crystal & symmetry & case & functional & remark & result \\
\hline
gaseous AlFBr⁻ & - & singlet, anion of: bromofluoroaluminium & ωB97X-D3(BJ) & - & zero-point vibrational energy 0.068 eV \\
gaseous WH2Cl⁺ & - & triplet, cation of: chlorodihydridotungsten & PBE0-D3(BJ)//ωB97X-D3(BJ) & - & quintet–triplet electronic energy gap (E$_{Q}$ − E$_{T}$) 0.22 eV \\
one Bi atom on a substrate-free InSe single layer with an isolated Se vacancy in the uppermost Se plane & - & - & r2SCAN+rVV10 & this method missed its lab check; the path crosses beside the opening; may not be converged & E$_{TS}$ (through-sheet penetration, free atom = 0) 0.82 eV; energy at the through-sheet saddle point with respect to bulk bismuth 3.37 eV; ΔE$_{TS}$ for passing through the sheet (ref. adatom on pristine sheet) 1.10 eV \\
a single Ru adatom on W(110) with Co in a quarter of its top layer & - & - & transition-state theory on r2SCAN+rVV10 with PBEsol's prefactor & not checked against measurements; the program warned about an electronic state; the added element's arrangement is assumed & hopping rate per path in the easiest direction at 25 °C 0.00029 s⁻¹; hopping rate per path in the easiest direction at 100 °C 0.46 s⁻¹; hopping rate per path in the easiest direction at 250 °C 2000 s⁻¹; hopping rate per path in the easiest direction at 400 °C 210000 s⁻¹ \\
one Nb atom on free-standing monolayer 1H-MoS2 with O in place of one S of the upper face & - & - & RPBE on r2SCAN+rVV10 geometries & the same calculation in r2SCAN+rVV10 missed its lab check; a lower state that displaces an atom of the sheet isn't counted & binding energy at the global-minimum site with respect to the free atom, positive if bound 2.64 eV; most favourable site energy, adatom on the perfect sheet taken as zero -0.48 eV \\
Ta & Im$\bar{3}$m & (4 3 $\bar{1}$) surface plane, stepped surface with (110) terraces, unreconstructed & LDA on rescaled PBEsol geometries & not checked against measurements & surface energy per unit area 2.88 J/m² \\
a-HfO$_{2}$ on a-In$_{2}$O$_{3}$ & - & O atom (bonded to 4 Hf at 2.15 to 2.24 Å; 5.1 Å into the amorphous HfO2 from the interface) in a stack & r2SCAN ΔSCF on HSE06 geometries & atoms' shifts narrowly missed their lab check; one small model of the interface; includes this model's interface dipole & O 1s binding energy shift relative to the average inside the amorphous In$_{2}$O$_{3}$ 0.20 eV \\
amorphous In-Ga-Zn oxide (In:Ga:Zn = 1:3:6) & - & O atom (bonded to 2 Ga and 1 Zn; to 1 In, 2 Ga and 1 Zn without the defect; 2.98 Å from the defect) at interstitial H (charge -1; as a hydroxyl; nearest metals Ga at 2.3 Å, Zn at 2.4 Å, Zn at 2.5 Å, Zn at 2.6 Å and Zn at 2.6 Å) & HSE06 on r2SCAN geometries & such values missed their lab check; a learned potential made the glass; metals trap two of the electrons, and in HSE06 such forms are almost never as stable as charge +1; includes a lasting rearrangement of the glass & ¹⁷O quadrupole coupling C_Q (eQV_zz/h) 3.29 MHz \\